Calculated properties

Nb in place of one Si atom 0.6 Å below the Co/Si-terminated CoSi(100) surface / rev-vdW-DF2 / Δz of Nb from the topmost clean-surface atoms (positive outward): -0.55 Å / Nb off-centering distance: 0.09 Å / distance between Nb and the closest Co atom: 2.35 Å / distance between Nb and the closest Si atom: 2.73 Å / Bader charge on Nb: 1.06 e / maximum host-atom displacement: 0.14 Å
tetragonal MoSi$_{2}$(112) slab with one atom of its terminating Si plane replaced by Nb / rev-vdW-DF2 / Δz of Nb from the topmost clean-surface atoms (positive outward): 0.15 Å / Nb off-centering distance: 0.22 Å / distance between Nb and the closest Mo atom: 2.59 Å / distance between Nb and the closest Si atom: 2.63 Å / Bader charge on Nb: 0.77 e / maximum host-atom displacement: 0.16 Å
Nb_Si in the surface plane of C54-TiSi$_{2}$(111) (Si termination), axes a < b < c, Nb relaxes off the site / rev-vdW-DF2 (remark: the clean surface is partly reconstructed) / Δz of Nb from the topmost clean-surface atoms (positive outward): 0.46 Å / Nb off-centering distance: 2.25 Å / distance between Nb and the closest Ti atom: 2.49 Å / distance between Nb and the closest Si atom: 2.55 Å / Bader charge on Nb: 0.39 e / maximum host-atom displacement: 0.49 Å
Ir(111) with one top-layer Ir atom replaced by Nb / rev-vdW-DF2 / Δz of Nb from the topmost clean-surface atoms (positive outward): 0.09 Å / Nb off-centering distance: 0.09 Å / distance between Nb and the closest Ir atom: 2.72 Å / Bader charge on Nb: 1.42 e / maximum host-atom displacement: 0.05 Å